First-principles data

Compound  Space group  Functional  Mean Bader charge (Ca) [e]  Mean Bader charge (Pt) [e]  Mean Bader charge (Au) [e]  Mean Bader charge (B) [e]
AuBCaPt3  P6/mmm, no. 191  r2SCAN  1.50  -0.50  -0.38  0.39